According to r2SCAN meta-GGA, a (130)-oriented surface of orthorhombic V₃SiN in No. 63 has a work function of 4.25 eV.

At the RPBE level, a (101̄4)-oriented surface of rhombohedral Sc₂GeSe in No. 166 (remark: on (10−14), O next to Sc, H to Ge and Sc) shows a barrier to splitting gaseous H2O in RPBE of 0.01 eV, a barrier to splitting adsorbed H2O in RPBE of 0.60 eV, a transition-state energy for splitting H2O in RPBE of 0.01 eV and an energy of H2O's fragments side by side in RPBE of -0.65 eV.

At the r²SCAN+rVV10 level, cubic Mg₆GeO₈ in No. 225 shows a density of 3.93 g/cm³, an energy above competing phases of 14 meV/atom and a cohesive energy of 5.34 eV/atom.

At the r²SCAN+rVV10 level, tetragonal RaAu₂Bi₄ in No. 136 shows a volume of 29.9 Å³/atom.

According to r2SCAN meta-GGA, orthorhombic KV₈O₁₄ in No. 26 has an energy of formation of -2.48 eV/atom.

At the r²SCAN+rVV10 level, the oxygen interstitial (Oᵢ) in tetragonal Cd₂TeSe in No. 115 shows a binding energy of one added O atom of 0.20 eV, a volume that one added O atom takes up of 7.9 Å³ and a change of the cell's net moment with one O atom added of 0.00 μB.

According to HSE06 hybrid DFT, cubic Hf₃SiO₈ in No. 215 has a calculated least direct gap of 6.10 eV.

According to r2SCAN meta-GGA, trigonal LiSc₂Rh₃ in No. 164 has a volume of 15.2 Å³/atom.